Computed values

Compound  Space group  System  Method  Result
Ca3 Pd2 Rh1 Sr3  P-62m  species: H2 O2  r²SCAN  energy given off on taking up H2 1.90 eV per molecule; mass that the first step takes up as H2 0.14 %; energy given off on taking up O2 12.42 eV per molecule; mass that the first step takes up as O2 1.1 %
Li5V12O30  C2/m  species: H2 H2O O2  r²SCAN  energy given off on taking up H2 1.56 eV per molecule; mass that the first step takes up as H2 0.21 %; energy given off on taking up H2O 0.64 eV per molecule; mass that the first step takes up as H2O 0.00 %; energy given off on taking up O2 2.43 eV per molecule; mass that the first step takes up as O2 3.3 %
La2Ir2O7  Fd-3m  species: H2  r²SCAN  energy given off on taking up H2 2.04 eV per molecule; mass that the first step takes up as H2 0.20 %